fluorinated bixbyite In2O3(111), with 3.4 bridging F per nm², after replacing 1.1 O per nm² by 2 F each, reaction O(surface) + 2 HF(g) → 2 F(surface) + H2O(g), 1.78 nm² cell | RPBE//r²SCAN+rVV10 (remark: not checked against measurements) | ΔE_r averaged over coverage from 0 to this value: -0.78 eV | average reaction energy from 0.6 per nm² to this coverage: -0.59 eV
a-Si3N4 with 4.3 NH2/nm² and 4.3 NH/nm², full inhibitor layer of iodoethane (bound by EtI + H* → C2H5* + HI), A = 1.16 nm², θ = 5.2 molecules nm⁻² | optB88-vdW//r²SCAN+rVV10 (remark: r2SCAN+rVV10 missed its lab check on layers' densities and losses; one patch of a glass that a learned potential made; the full layer is unfavourable at 200 °C and 100 Pa; the slab has a lower form; this layer may not form) | average reaction energy per molecule: 0.17 eV | reaction energy for reinstating the most weakly bound molecule in the layer: 0.40 eV
amorphous multicomponent oxide with In, Ga and Zn cations in a mole ratio of 2:1:2, O atom (bonded to 1 Ga and 3 Zn; 3.31 Å from the defect) at an O vacancy (charge +2; the missing O was bonded to 2 In and 1 Zn; nearest metals In at 2.1 Å, In at 2.4 Å, Zn at 2.7 Å, Ga at 3.1 Å and Zn at 3.4 Å) | r²SCAN (remark: not checked against measurements; a learned potential made the glass; without the cell's charged background, about 0.2 eV higher per unit of positive charge; with the core hole its sign may differ) | initial-state O 1s binding energy relative to the average for oxygen in the defect-free film: 0.60 eV | initial-state oxygen 1s core-electron binding energy minus that of the same atom without the defect: 0.55 eV
the gas-phase dissociation Si2H5(NiPr2)⁺ → SiH3SiH2NCH(CH3)2 + iPr⁺, parent molecule: (diisopropylamino)disilane | ωB97M-V//ωB97X-D3(BJ) (remark: not checked against measurements) | D(0 K): 3.17 eV
polar orthorhombic HfO2 (space group 29) with a cation-site Si fraction of 6.25%, -1% biaxially strained (111) film, disorder represented by a single Hf30Si2O64 SQS, concerted polarization flip, polar and spacer layers exchanging roles | r²SCAN+rVV10 (remark: this method missed its lab check; another path to the same state is lower; real films switch at far lower fields) | intrinsic coercive field for forward switching, from the steepest slope of the energy path: 8.9 MV/cm | theoretical intrinsic coercivity from the steepest slope of the polarization-reversal path, backward: 8.9 MV/cm
gas-phase reaction Bi(hmds)3 → Bi(hmds)2 + hmds, hmds: bis(trimethylsilyl)amido | PBE0-D3(BJ) (remark: not checked against measurements) | reaction enthalpy for bond cleavage at 298 K: 228.9 kJ mol⁻¹ | entropy of reaction, ΔS_rxn (T = 298 K, P = 1 bar): 286 J/(mol K)
non-crystalline SiO2, reaction Si-O + H2O → Si-OH + H-O of one molecule with one Si-O bond, for one 1.61 Å Si–O bond chosen for its low-energy transition state, attacked Si coordinated by 4 O, leaving O by 2 Si, Si–O–Si angle 132° | r²SCAN on r²SCAN+rVV10 geometries (remark: the same calculation in r2SCAN+rVV10 missed its lab check on reaction energies; a learned potential made the glass) | reaction energy ΔE referenced to the isolated molecule and the bare glass, negative if favorable: -0.29 eV
ligand redistribution Ta(CH3)3Cl2(g) + BH3(g) → TaH(CH3)3Cl(g) + BH2Cl(g) | collision-limit rate theory on r²SCAN-D4//ωB97X-D3(BJ) (remark: not checked against measurements; no saddle was found, and the real rate may be far lower) | upper-bound log₁₀[k_∞(100 °C)/(cm³ molec⁻¹ s⁻¹)]: -20.1 | upper-bound log₁₀[k_∞(200 °C)/(cm³ molec⁻¹ s⁻¹)]: -17.4 | upper-bound log₁₀[k_∞(300 °C)/(cm³ molec⁻¹ s⁻¹)]: -15.7 | upper-bound log₁₀[k_∞(400 °C)/(cm³ molec⁻¹ s⁻¹)]: -14.4